DFT results

2H-CuYO2 (P63/mmc, hexagonal) ((0001) plane strained biaxially by +0.5%) was studied in PBEsol, where its minimum optical phonon frequency ω_min at the Γ point (imaginary modes negative) equals 37.38 cm-1, its direction-averaged optical dielectric constant equals 5.054, its long-wavelength refractive index n_∞ averaged over polarisation directions equals 2.248 and its birefringence (n_e − n_o) equals -0.135.
Within HSE06, W2Si3C5 (R3m, rhombohedral) is found to have an electronic DOS in a window of about ±0.2 eV centered on the Fermi energy of 0.231 states/eV per atom.
Within r2SCAN, GaKTe2 (I-42d, tetragonal) is found to have a ΔE_f of -0.81 eV per atom.
Hg4CdSe2Te3 (Imm2) was studied in SOGGA, where its mean atomic volume equals 31.7 A^3/atom.
PdTi3 (Pm-3n, cubic) was studied in r2SCAN, where its bulk resistivity at room temperature equals 82.3 micro-ohm cm.
Within rSCAN, AlIn5Sb5As (P3m1, trigonal) (remark: doubtful: it includes the strain energy of another functional's geometry) is found to have a ΔE_f of -0.26 eV per atom.
Cd3Ni2Co (P4/mmm, tetragonal) (in the unit cell of CoNi2Ga3) was studied in r2SCAN, where its electronic DOS in a window of about ±0.2 eV centered on the Fermi energy equals 0.516 states/eV per atom.
TiVInC (P-3m1) was studied in r²SCAN+D3(BJ), where its mean atomic volume equals 13.9 A^3/atom.
AlB2As3 (P3m1) was studied in rSCAN, where its theoretical minimum direct band gap equals 1.104 eV.
Within r²SCAN+rVV10, PbGe9 (I-4m2) is found to have an electronic DOS in a window of about ±0.2 eV centered on the Fermi energy of 0.039 states/eV per atom.
Al2InPAs2 (I-4m2, tetragonal) (-2% [110] uniaxial strain) was studied in M05, where its theoretical band gap equals 2.86 eV.
Within BLYP, SrMoF6 (P312) (remark: doubtful: the gap is so narrow that the bands may be crossed or inverted) is found to have a theoretical band gap of 0.14 eV.
BaYAgS2Se (Cmcm) was studied in HSEsol, where its theoretical band gap equals 2.27 eV.
Mo3Ta2Ti (Cmm2, orthorhombic) was studied in r²SCAN+SOC, where its mean atomic volume equals 16.5 A^3/atom.
Within PBEsol, Hg2TiSe2S2 (Fmm2) is found to have a minimum optical phonon frequency ω_min at the Γ point (imaginary modes negative) of 22.13 cm-1.
In5P2Sb3 (I-4m2, tetragonal) was studied in HISS, where its mean atomic volume equals 30.4 A^3/atom.